Simulation summary

Sc2SbSe [R-3m], -3.6% biaxial strain in the (11-20) plane | HSE06 | cell volume per atom 21.6 Å3/atom